Simulation summary

With r2SCAN+rVV10, we obtain for LaSrTe2 (space group #123) an E_surf for the lowest-energy termination of the most easily formed face of 0.45 J/m^2 and a work function Φ for the most stable facet and termination of 2.35 eV.
Calculations on Al4CuBaSi2 (space group #166) with DFT-r2SCAN yield an E_surf for the lowest-energy termination of the most easily formed face of 0.90 J/m^2 and a work function Φ for the most stable facet and termination of 1.71 eV.
Calculations on TaCaN2 (space group #166) with r2SCAN+rVV10 yield an E_surf for the lowest-energy termination of the most easily formed face of 1.30 J/m^2 and a work function Φ for the most stable facet and termination of 1.95 eV.
With DFT-r2SCAN, we obtain for Sr2Ni9B6 (space group R-3c) an E_surf for the lowest-energy termination of the most easily formed face of 1.02 J/m^2.
Calculations on Sc22Ba4Cs2Ge6N17 (space group #139) with DFT-r2SCAN yield an E_surf for the lowest-energy termination of the most easily formed face of 0.05 J/m^2 and a work function Φ for the most stable facet and termination of 0.89 eV.
Calculations on PbRu2Sc4Ba (space group #63) with r2SCAN+rVV10 yield an E_surf for the lowest-energy termination of the most easily formed face of 0.32 J/m^2 and a work function Φ for the most stable facet and termination of 2.13 eV.
With DFT-r2SCAN, we obtain for Zn2Y11SrS10 (space group #129) an E_surf for the lowest-energy termination of the most easily formed face of 0.52 J/m^2 and a work function Φ for the most stable facet and termination of 1.26 eV.
With DFT-r2SCAN, we obtain for Ti4SiB6 (space group #187) (element: Si) an E_surf for the lowest-energy termination of the most easily formed face of 2.64 J/m^2, a work function Φ for the most stable facet and termination of 5.06 eV and an exposed Si fraction on the most stable surface (top view) of 87 %.
With DFT-r2SCAN, we obtain for Al3La4BaSi7 (space group #187) an E_surf for the lowest-energy termination of the most easily formed face of 0.64 J/m^2 and a work function Φ for the most stable facet and termination of 3.03 eV.
With DFT-r2SCAN, we obtain for Ba2Mg4Ni6Cu3 (space group R-3m) an E_surf for the lowest-energy termination of the most easily formed face of 0.13 J/m^2 and a work function Φ for the most stable facet and termination of 1.93 eV.
Calculations on Hf2Os3Si (space group P63/mmc) (element: Si) with DFT-r2SCAN yield an E_surf for the lowest-energy termination of the most easily formed face of 2.34 J/m^2, a work function Φ for the most stable facet and termination of 4.09 eV and an exposed Si fraction on the most stable surface (top view) of 33 %.
Calculations on GaHf5Sb3 (space group #193) with DFT-r2SCAN yield an E_surf for the lowest-energy termination of the most easily formed face of 0.72 J/m^2 and a work function Φ for the most stable facet and termination of 4.16 eV.
With r2SCAN+rVV10, we obtain for NiCaBN (space group #129) an E_surf for the lowest-energy termination of the most easily formed face of 0.96 J/m^2 and a work function Φ for the most stable facet and termination of 1.83 eV.
With r2SCAN+rVV10, we obtain for Sc2SbTe (space group P63/mmc) an E_surf for the lowest-energy termination of the most easily formed face of 0.88 J/m^2 and a work function Φ for the most stable facet and termination of 3.93 eV.
With DFT-r2SCAN, we obtain for Re21Ti5Si3 (space group #160) (element: Si) an E_surf for the lowest-energy termination of the most easily formed face of 2.33 J/m^2 and an exposed Si fraction on the most stable surface (top view) of 43 %.
Calculations on AuCu5Pt14Na9Rb (space group #12) with DFT-r2SCAN yield an E_surf for the lowest-energy termination of the most easily formed face of 0.07 J/m^2 and a work function Φ for the most stable facet and termination of 1.22 eV.
With r2SCAN+rVV10, we obtain for Sc4K3Te8 (space group #12) an E_surf for the lowest-energy termination of the most easily formed face of 0.12 J/m^2.
With DFT-PBEsol, we obtain for La2PF2 (space group P-3m1) an E_surf for the lowest-energy termination of the most easily formed face of 0.40 J/m^2 and a work function Φ for the most stable facet and termination of 2.26 eV.
With DFT-r2SCAN, we obtain for Ti5ZrBaO3N5 (space group #139) an E_surf for the lowest-energy termination of the most easily formed face of 0.58 J/m^2 and a work function Φ for the most stable facet and termination of 1.00 eV.
Calculations on CoZr3RbP2S2 (space group #166) with DFT-r2SCAN yield an E_surf for the lowest-energy termination of the most easily formed face of 0.48 J/m^2 and a work function Φ for the most stable facet and termination of 1.99 eV.
Calculations on Sc2BiBa5O7 (space group #123) with DFT-r2SCAN yield an E_surf for the lowest-energy termination of the most easily formed face of 0.48 J/m^2 and a work function Φ for the most stable facet and termination of 1.58 eV.
With DFT-r2SCAN, we obtain for Th2AcP3 (space group #71) an E_surf for the lowest-energy termination of the most easily formed face of 0.79 J/m^2 and a work function Φ for the most stable facet and termination of 2.74 eV.
With r2SCAN+rVV10, we obtain for SnRu2Sc4Ba (space group #63) an E_surf for the lowest-energy termination of the most easily formed face of 0.33 J/m^2 and a work function Φ for the most stable facet and termination of 2.10 eV.
Calculations on Pt2Si3 (space group #14) (element: Pt) with DFT-r2SCAN yield an E_surf for the lowest-energy termination of the most easily formed face of 1.27 J/m^2 and an exposed Pt fraction on the most stable surface (top view) of 33 %.